According to PBEsol, Ga$_{2}$IrSc$_{5}$ in I4/mmm has a volume of 18.5 Å^3/atom.
According to r2SCAN+rVV10, Sn$_{2}$CdS$_{3}$ in Cmcm has a computed bandgap energy of 0.00 eV.